[PBE] triclinic ordered Hf0.25Ti0.25Zr0.5O2 (space group P-1, No. 2) (remark: doubtful: it includes the strain energy of another functional's geometry): mixing energy relative to HfZrO4 and TiZrO4 in the P21/c structure = 8.583 meV/atom